Computed values

Task: estimate the r2SCAN+rVV10 result for TlDyS$_{2}$ [R$\bar{3}$m, rhombohedral] (temp. 300 K).
Answer: lattice thermal conductivity 2.1 W m-1 K-1, isotope-pure lattice thermal conductivity (LTC) 2.1 W m-1 K-1, lattice thermal conductivity including grain-boundary scattering (100 nm grains) 1.6 W m-1 K-1, lattice contribution to the thermal diffusivity 1.4 mm²/s, isochoric heat capacity per unit volume 1.53 MJ/(m³ K) and anharmonic linewidth/frequency (heat-capacity-weighted, %) 3.7

Q: What does HSE06 with spin–orbit coupling give for electrons in half-Heusler ZrNiGe [F-43m]?
A: The thermopower S with 1e+18 carriers/cm³ at 900 K is -279 μV/K, the thermopower S with 1e+19 carriers/cm³ at 900 K is -466 μV/K, the thermopower S with 1e+20 carriers/cm³ at 900 K is -293 μV/K and the thermopower S with 1e+21 carriers/cm³ at 900 K is -118 μV/K.

Task: estimate the r2SCAN with spin–orbit coupling result for electrons as charge carriers in WO$_{2}$F$_{2}$ [Pmc2$_{1}$, orthorhombic].
Answer: thermopower S with 1e+18 carriers/cm³ at 900 K -651 μV/K, thermopower S with 1e+19 carriers/cm³ at 900 K -453 μV/K, thermopower S with 1e+20 carriers/cm³ at 900 K -255 μV/K and thermopower S with 1e+21 carriers/cm³ at 900 K -71 μV/K

Task: estimate the r2SCAN with spin–orbit coupling result for mobile holes (h⁺) in SnP$_{2}$Se$_{3}$S$_{3}$ [R3, rhombohedral] (remark: The undoped crystal's own electrons and holes change the coefficient by 10 μV/K or more up to 10¹⁸ per cm³ at 900 K, and the second set's often at heavier doping and lower temperature too. Those values hang on the gap, and on giving electrons and holes the same relaxation time. r2SCAN usually makes a gap too narrow. HSE06 gives these bands a gap of 1.51 eV).
Answer: thermopower S with 1e+18 carriers/cm³ at 300 K 624 μV/K, thermopower S with 1e+19 carriers/cm³ at 300 K 426 μV/K, thermopower S with 1e+20 carriers/cm³ at 300 K 230 μV/K and thermopower S with 1e+21 carriers/cm³ at 300 K 63 μV/K

Task: estimate the r2SCAN+rVV10 result for VS3 [P21/m] (at 300 K).
Answer: κ$_{L}$ along a 9.6 W m-1 K-1, κ$_{lat}$ (b axis) 13 W m-1 K-1 and κ$_{L}$ along c 1.4 W m-1 K-1

Task: estimate the r2SCAN result for Cu$_{2}$MoO$_{4}$ [Fddd, orthorhombic].
Answer: maximum polar LO phonon wavenumber 936 cm-1

Q: What does r2SCAN and r2SCAN+rVV10 give for SrMg$_{2}$As$_{2}$ [P$\bar{3}$m1, trigonal]?
A: The maximum polar LO phonon wavenumber is 304 cm-1.

Q: What does r2SCAN give for YP$_{3}$O$_{9}$ [Cc, monoclinic]?
A: The elastic modulus c$_{44}$ is 31.1 GPa, the elastic modulus c$_{55}$ is 25.6 GPa, the elastic modulus c$_{66}$ is 35.5 GPa, the elastic modulus c$_{15}$ is -17.7 GPa, the elastic modulus c$_{25}$ is -2.4 GPa and the elastic modulus c$_{35}$ is -3.0 GPa.

Task: estimate the HSE06 with spin–orbit coupling result for electrons as charge carriers in tetragonal scheelite BiVO$_{4}$.
Answer: thermopower S with 1e+18 carriers/cm³ at 900 K -789 μV/K, thermopower S with 1e+19 carriers/cm³ at 900 K -590 μV/K, thermopower S with 1e+20 carriers/cm³ at 900 K -392 μV/K and thermopower S with 1e+21 carriers/cm³ at 900 K -196 μV/K

Q: What does HSE06 with spin–orbit coupling give for Nb$_{2}$PdS$_{6}$ [C2/m, monoclinic]?
A: The σ$_{3}$/τ (undoped, 300 K) is 0.20 ×10¹⁸ per Ω m s, the σ$_{3}$/τ (undoped, 600 K) is 0.37 ×10¹⁸ per Ω m s and the σ$_{3}$/τ (undoped, 900 K) is 0.53 ×10¹⁸ per Ω m s.

Q: What does r2SCAN give for Y$_{2}$CrO$_{6}$ [I$\bar{4}$2m, tetragonal]?
A: The frequency of the strongest Raman-active phonon is 961 cm-1, the area percentage of the strongest Raman peak is 46, the Raman scattering efficiency of the most intense mode is 720 ×10⁻⁹ per cm per sr, the total Raman scattering efficiency is 1600 ×10⁻⁹ per cm per sr and the Tr(ε$_{∞}$)/3 is 4.05.

Task: estimate the r2SCAN with spin–orbit coupling result for mobile holes (h⁺) in Sc$_{2}$GeO$_{5}$ [C2/c, monoclinic] (remark: The holes are so heavy that they may hop rather than move in bands, which the calculation assumes).
Answer: thermopower S with 1e+18 carriers/cm³ at 900 K 811 μV/K, thermopower S with 1e+19 carriers/cm³ at 900 K 613 μV/K, thermopower S with 1e+20 carriers/cm³ at 900 K 415 μV/K and thermopower S with 1e+21 carriers/cm³ at 900 K 217 μV/K